| Crystal | System | Method | Remark | σ_ion (total, electron impact, 10 eV) [Å²] | σ_ion (total, electron impact, 12 eV) [Å²] | σ_ion (total, electron impact, 15 eV) [Å²] | σ_ion (total, electron impact, 20 eV) [Å²] | σ_ion (total, electron impact, 30 eV) [Å²] | σ_ion (total, electron impact, 50 eV) [Å²] |
|---|---|---|---|---|---|---|---|---|---|
| gaseous SiCl2(OH2) | name: aquadichlorosilicon | binary-encounter-Bethe (BEB) theory on Hartree-Fock orbitals with an ωB97M-V threshold | not checked against measurements | 0.171 | 0.618 | 2.03 | 4.71 | 8.34 | 11.2 |
| gaseous MoF2(OH) | name: difluoro(hydroxo)molybdenum | binary-encounter-Bethe (BEB) theory on Hartree-Fock orbitals with an ωB97M-V threshold | not checked against measurements; Hartree-Fock's electronic state may differ from DFT's | 0.0383 | 0.166 | 0.519 | 1.65 | 4.01 | 6.33 |
| gaseous OsH2 | name: osmium dihydride | binary-encounter-Bethe (BEB) theory on Hartree-Fock orbitals with an ωB97M-V threshold | not checked against measurements; Hartree-Fock's electronic state may differ from DFT's | 0.169 | 0.728 | 2.07 | 3.97 | 6.12 | 7.47 |
| gaseous InMe2(SiCl3) | name: dimethyl(trichlorosilyl)indium | binary-encounter-Bethe (BEB) theory on Hartree-Fock orbitals with an ωB97M-V threshold | not checked against measurements | 0.167 | 0.744 | 2.67 | 7.89 | 14.8 | 20.5 |
| gaseous InCl(NEtMe) | name: chloro(ethylmethylamido)indium | binary-encounter-Bethe (BEB) theory on Hartree-Fock orbitals with an ωB97M-V threshold | not checked against measurements | 0.412 | 1.19 | 3.10 | 6.81 | 12.0 | 16.5 |
| gaseous MoCl3(NEtMe) | name: trichloro(ethylmethylamido)molybdenum | binary-encounter-Bethe (BEB) theory on Hartree-Fock orbitals with an ωB97M-V threshold | not checked against measurements; Hartree-Fock's electronic state may differ from DFT's | 0.192 | 0.510 | 2.50 | 7.60 | 15.0 | 21.2 |
| gaseous CCl2Br | name: bromodichloromethyl radical | binary-encounter-Bethe (BEB) theory on Hartree-Fock orbitals with an ωB97M-V threshold | not checked against measurements | 0.169 | 0.393 | 1.66 | 4.32 | 8.01 | 11.0 |
| gaseous SiEtCl | name: chloro(ethyl)silicon | binary-encounter-Bethe (BEB) theory on Hartree-Fock orbitals with an ωB97M-V threshold | not checked against measurements | 0.311 | 0.802 | 2.11 | 4.95 | 8.80 | 11.7 |
| gaseous IrO2I | name: iododioxoiridium | binary-encounter-Bethe (BEB) theory on Hartree-Fock orbitals with an ωB97M-V threshold | not checked against measurements; Hartree-Fock's electronic state may differ from DFT's | 0.0296 | 0.502 | 1.68 | 4.02 | 7.52 | 10.4 |
| gaseous SiH2(CF3) | name: dihydrido(trifluoromethyl)silicon | binary-encounter-Bethe (BEB) theory on Hartree-Fock orbitals with an ωB97M-V threshold | not checked against measurements | 0.0686 | 0.293 | 0.704 | 1.79 | 4.20 | 6.61 |
| gaseous GeCl3(NiPr2) | name: trichloro(diisopropylamino)germane | binary-encounter-Bethe (BEB) theory on Hartree-Fock orbitals with an ωB97M-V threshold | not checked against measurements | 0.207 | 0.511 | 2.54 | 9.02 | 18.6 | 26.9 |
| gaseous MnI(CO)4 | name: tetracarbonyliodomanganese | binary-encounter-Bethe (BEB) theory on Hartree-Fock orbitals with an ωB97M-V threshold | not checked against measurements; its ionization threshold is unsure; Hartree-Fock's electronic state may differ from DFT's | 0.371 | 1.49 | 3.20 | 5.81 | 11.0 | 15.7 |
| gaseous Sn(vinyl)4 | name: tetravinyltin | binary-encounter-Bethe (BEB) theory on Hartree-Fock orbitals with an ωB97M-V threshold | not checked against measurements | 0.195 | 1.67 | 4.45 | 9.44 | 16.8 | 22.5 |
| gaseous Pt(OAc) | name: (acetato)platinum | binary-encounter-Bethe (BEB) theory on Hartree-Fock orbitals with an ωB97M-V threshold | not checked against measurements; its ionization threshold is unsure; Hartree-Fock's electronic state may differ from DFT's | 0.0996 | 0.531 | 1.85 | 4.54 | 8.64 | 12.3 |
| gaseous ZnEt(OiPr) | name: ethyl(isopropoxo)zinc | binary-encounter-Bethe (BEB) theory on Hartree-Fock orbitals with an ωB97M-V threshold | not checked against measurements | 0.129 | 0.578 | 1.90 | 5.55 | 11.1 | 16.1 |
| gaseous PtMe2 | name: dimethylplatinum | binary-encounter-Bethe (BEB) theory on Hartree-Fock orbitals with an ωB97M-V threshold | not checked against measurements; Hartree-Fock's electronic state may differ from DFT's | 0.302 | 0.931 | 2.39 | 5.33 | 9.22 | 12.3 |
| gaseous N2H | name: diazenyl radical | binary-encounter-Bethe (BEB) theory on Hartree-Fock orbitals with an ωB97M-V threshold | not checked against measurements | 0.0342 | 0.149 | 0.306 | 0.866 | 1.94 | 3.00 |
| gaseous CuCl(NCMe) | name: (acetonitrile)chlorocopper | binary-encounter-Bethe (BEB) theory on Hartree-Fock orbitals with an ωB97M-V threshold | not checked against measurements; its ionization threshold is unsure; Hartree-Fock's electronic state may differ from DFT's | 0.378 | 1.13 | 2.29 | 4.32 | 7.68 | 10.9 |
| gaseous Pt(OH) | name: hydroxoplatinum | binary-encounter-Bethe (BEB) theory on Hartree-Fock orbitals with an ωB97M-V threshold | not checked against measurements; Hartree-Fock's electronic state may differ from DFT's | 0.0646 | 0.405 | 1.46 | 3.23 | 5.60 | 7.53 |
| gaseous SnCp(OH) | name: (cyclopentadienyl)(hydroxo)tin | binary-encounter-Bethe (BEB) theory on Hartree-Fock orbitals with an ωB97M-V threshold | not checked against measurements | 0.720 | 1.92 | 3.69 | 7.15 | 12.1 | 16.1 |
| gaseous Ge(SH)4 | name: tetrakis(sulfanyl)germane | binary-encounter-Bethe (BEB) theory on Hartree-Fock orbitals with an ωB97M-V threshold | not checked against measurements | 0.0723 | 1.04 | 3.60 | 8.28 | 14.0 | 18.0 |
| gaseous GaCl2(Me-amd) | name: dichloro(N,N'-dimethylacetamidinato)gallium | binary-encounter-Bethe (BEB) theory on Hartree-Fock orbitals with an ωB97M-V threshold | not checked against measurements | 0.218 | 0.626 | 2.68 | 7.24 | 14.2 | 20.3 |
| gaseous MoCl4(OiPr) | name: tetrachloro(isopropoxo)molybdenum | binary-encounter-Bethe (BEB) theory on Hartree-Fock orbitals with an ωB97M-V threshold | not checked against measurements; its ionization threshold is unsure; Hartree-Fock's electronic state may differ from DFT's | 0.0946 | 0.321 | 2.31 | 7.78 | 15.8 | 22.7 |
| gaseous CrO2I2 | name: diiododioxochromium | binary-encounter-Bethe (BEB) theory on Hartree-Fock orbitals with an ωB97M-V threshold | not checked against measurements; its ionization threshold is unsure; Hartree-Fock's electronic state may differ from DFT's | 0.0779 | 0.817 | 2.86 | 6.22 | 10.6 | 13.8 |